At the r2SCAN meta-GGA level, B2P2O7F2 (space group P1) shows a magnetic moment per atom of 0.00 μB per atom.

At the r2SCAN meta-GGA level, TaH (space group P6222) shows an enthalpy of formation of 0.03 eV/atom.